Crystal	Space group	Case	Method	Remark	Surface formation energy [J/m^2]
Ti5Mo	P-1	(001) surface, 19.8 Å film	r2SCAN+SOC	-	1.97
Ir-Pt compound IrPt₂	P3̄m1	(101̄0) surface plane, film thickness 21.5 Å	DFT (LDA)	doubtful: it includes the strain energy of another functional's geometry	2.50
W-Mo-Cr compound WMoCr	P4/nmm	(100) surface plane, film thickness 7.6 Å	mBEEF	doubtful: it includes the strain energy of another functional's geometry	3.45
lanthanum ruthenium telluride La₅RuTe₄	I4/m	(001) surface plane, film thickness 9.6 Å	PET-OMAD-S (machine-learned potential)	-	0.39